Simulation summary

Task: estimate the r²SCAN result for Cu₅SnZn₄ in No. 123.
Answer: density of states within about 0.4 eV of the Fermi energy 0.239 states/eV per atom

Q: What does PBEsol give for a neutral Sn vacancy (next to 5 S and 1 Se) in a sheet of Sn2PtS5Se (27-atom cell, from the pure elements)?
A: The energy of formation is 3.70 eV.